Simulation summary

Calculations on the reaction CH2C* + O* → CHC* + OH* on the Ir(211) surface with rev-vdW-DF2 (remark: not checked against measurements) yield a ΔE of reaction with adsorbates at infinite separation of -0.33 eV.
Calculations on the reaction O-[C5H13O2Si]* + HfCp(NMe2)3 → O-Hf(C5H5)(NMe2)2* + [C5H13O2Si]NMe2* (HfCp(NMe2)3 = (cyclopentadienyl)tris(dimethylamido)hafnium) at a full inhibitor layer of trimethoxy(propyl)silane (bound by Si(nPr)(OMe)3 + H* → SiC5H13O2* + CH4O; 2.5 per nm²), less one molecule per cell, on a-HfO2 with an OH site density of 6.7 sites/nm² (supercell area of 1.19 nm²) with optB88-vdW//r2SCAN+rVV10 (remark: not checked against measurements; one patch of a glass that a learned potential made; other bonds change too) yield an E(adsorbed products) − E(separated reactants) of -0.39 eV.
Calculations on the reaction acac* → CH3CCHC(CH3)O* + O* on Mo(110) (acac: acetylacetonate) with optB88-vdW//rev-vdW-DF2 (remark: not checked against measurements) yield a ΔE of reaction with adsorbates at infinite separation of -1.69 eV.
With r2SCAN+rVV10//rev-vdW-DF2, we obtain for the reaction Ti(N(CH3)2)CpN* → TiCpN* + N(CH3)2* on N/Ti-terminated TiN(100) (remark: this method puts whole depositions too far uphill) a ΔE of reaction with adsorbates at infinite separation of 1.29 eV.
Calculations on cyclo[C(CHCH)CHCHCHCH](ads) + O(ads) → cyclo[C(CHC)CHCHCHCH](ads) + OH(ads) on Ru(10-11) with rev-vdW-DF2 (remark: not checked against measurements) yield a ΔE of reaction with adsorbates at infinite separation of 0.18 eV.
With RPBE//rev-vdW-DF2, we obtain for cleavage of bromine from surface-bound SiBr3CH3, with SiBr2CH3 and Br both staying adsorbed, on Mo3Si(110) terminated by silicon (remark: not checked against measurements; an adsorbed state has a lower form, perhaps behind a barrier) a ΔE of reaction with adsorbates at infinite separation of -0.98 eV.
With optB88-vdW//r2SCAN+rVV10, we obtain for the reaction C7H5O2* + H* → PhCOOH at a full inhibitor layer of benzoic acid (bound by PhCOOH + NH2* → C7H5O2* + NH3; 4.3 per nm²) on amorphous Si3N4 with 4.3 NH2 and 4.3 NH per nm² (1.16 nm² cell) (remark: r2SCAN+rVV10 missed its lab check on layers' densities and losses; its edge-sharing tetrahedra may be unusually reactive; one patch of a glass that a learned potential made; other bonds change too; the slab has a lower form) a reaction energy to the adsorbed products of 2.27 eV, a reaction energy to the separated products of 3.58 eV and a desorption energy of the gaseous by-product of 1.32 eV.
Calculations on the reaction O-H* + Ru(tmm)(CO)3 → O-Ru(CO)3(tmm·H)* (Ru(tmm)(CO)3 = tricarbonyl(trimethylenemethane)ruthenium) at a full inhibitor layer of 2,2,6,6-tetramethyl-3,5-heptanedione (enol) (bound by Hthd + OH* → C11H19O2* + H2O; 1.4 per nm²) on a-SiO2 with an OH site density of 4.1 sites/nm² (supercell area of 1.45 nm²) with optB88-vdW//r2SCAN+rVV10 (remark: not checked against measurements; one patch of a glass that a learned potential made; the reference layer relaxed to a lower form; the slab has a lower form) yield an E(adsorbed products) − E(separated reactants) of 0.32 eV.
With rev-vdW-DF2, we obtain for the reaction CH3NCH2O* → CH3NCHO* + H* on Cu(111) (remark: not checked against measurements) a ΔE of reaction with adsorbates at infinite separation of -0.73 eV.
Calculations on the reaction [C5H14NSi]* + AlMe3 → Me* + [C5H14NSi]AlMe2* (AlMe3 = trimethylaluminium) at a full inhibitor layer of (dimethylamino)trimethylsilane (bound by SiMe3(NMe2) → SiC5H14N* + ½ H2; 2.0 per nm²) on clean W(110) (supercell area of 1.48 nm²) with optB88-vdW//r2SCAN+rVV10 (remark: not checked against measurements; other bonds change too) yield an E(adsorbed products) − E(separated reactants) of -1.18 eV.
Calculations on PH* dissociation into H* and P* on the Si-terminated (10-11) surface of hexagonal MoSi2 with rev-vdW-DF2 (remark: not checked against measurements) yield a ΔE of reaction with adsorbates at infinite separation of -0.69 eV.
Calculations on the reaction O-H* + O-GaMe2* → (O)2GaMe* + CH4 (later ligand exchange; following O-H* + GaMe3 → O-GaMe2* + CH4; the grafted Ga is bonded to one O and one OH of the surface) on hydroxylated α-Al2O3 substrate, (0001) face, bridging OH site density 15.3 nm⁻² (surface supercell of 1.37 nm²) with RPBE//r2SCAN+rVV10 (remark: not checked against measurements) yield a reaction energy to the separated products of -0.94 eV, a reaction energy ΔE before by-product desorption, products adsorbed of -0.87 eV and a desorption energy of the gaseous product of -0.07 eV.